Computed values

With PET-OMat-S+D3(BJ) (machine-learned potential), we obtain for AlGaWO₆ [P-31c, No. 163] (remark: without LO-TO splitting) a highest Γ-point phonon frequency of 804 cm^-1.
With HSE12, we obtain for Cu₄Si [I4/m, No. 87] (remark: without LO-TO splitting) a highest Γ-point phonon frequency of 262 cm^-1.